Computed values

According to r²SCAN, Si2B2O7 (C2/m) has a crystal density of 3.71 g/cm^3, a decomposition energy (negative if stable) of 304 meV per atom and a crystal binding energy relative to isolated atoms of 6.28 eV atom⁻¹.